Q: What does r²SCAN molecular dynamics give for the recoil ejection of HfF4 from the surface of rearranged form of amorphous HfO2 with F, then modified (O replaced by 2 F: 2.5 per nm²) (kick along the outward normal to the group HfF4 as a whole with ligands that it shared with its neighbours, which has 1 Hf-F, 1 Hf-O and 3 F-Hf bonds to the surface and whose Hf lies 1.86 Å below the highest atom, 1.19 nm² cell at 0 K, one trajectory after a recoil of 9.157 eV) (remark: may be off, as the trajectory didn't conserve energy well; a learned potential made the glass)?
A: The greatest force pulling the HfF4 back is 5.39 eV/Å, the rise of the HfF4 at the greatest force is 0.71 Å, the angle of its flight from the normal (as the HfF4 comes clear) is 36 degrees, the kinetic energy of its lateral motion (as the HfF4 comes clear) is 0.40 eV, the kinetic energy of its rotation and vibration (as the HfF4 comes clear) is 0.32 eV and the kinetic energy of the slab (as the HfF4 comes clear) is 1.90 eV.